tetragonal CeSbTe(1 0 1) [P4/nmm], 7.8 Å film
functional: GGA-PBEsol
calculated band-gap energy: 0.00 eV

monoclinic intermetallic TaMo(1 0 0) [C2/m], 7.9 Å film
functional: HISS
calculated band-gap energy: 0.00 eV